First-principles data

* HfSi2N4 in Cc, -3.6% uniaxial strain along [100]: PET-OMAD-S (machine-learned potential) energy relative to the unstrained cell 11.95 meV/atom, uniaxial stress, positive in tension -9.996 GPa
* orthorhombic Zr2SrBaO6 in #38, +1.12% shear strain between [100] and [010]: MACE-MPA-0 (machine-learned potential) energy relative to the unstrained cell 0.428 meV/atom, shear stress 0.810 GPa
* tetragonal SnFe2V in #139, +1.5% biaxial strain in the (100) plane: SevenNet-l3i5 (machine-learned potential) (remark: doubtful) energy relative to the unstrained cell 1.990 meV/atom, mean in-plane stress, positive in tension 1.643 GPa
* monoclinic ordered Ga0.25In0.75N in #6, +2% biaxial strain in the (001) plane, other dimensions held: PET-MAD-S 1.6 (machine-learned potential) energy relative to the unstrained cell 11.73 meV/atom, mean in-plane stress, positive in tension 6.248 GPa
* tetragonal TiZrPb2O6 in #107, -1.6% biaxial strain in the (001) plane: PBE energy relative to the unstrained cell 3.518 meV/atom, mean in-plane stress, positive in tension -1.944 GPa
* monoclinic Sn4S2SeTe in #6, -1.5% biaxial strain in the (001) plane: LDA energy relative to the unstrained cell 3.337 meV/atom, mean in-plane stress, positive in tension -1.348 GPa
* trigonal Al2InN3 in #156, -4.5% biaxial strain in the (0001) plane, other dimensions held: LDA energy relative to the unstrained cell 69.52 meV/atom, mean in-plane stress, positive in tension -23.02 GPa
* trigonal AlGa2PSb2 in #156, +1.5% biaxial strain in the (0001) plane: PET-MAD-S 1.6 (machine-learned potential) energy relative to the unstrained cell 4.333 meV/atom, mean in-plane stress, positive in tension 1.713 GPa